Computed values

[optB86b-vdW] C2HgN2 (space group I-42d): computed E_g^dir = 4.965 eV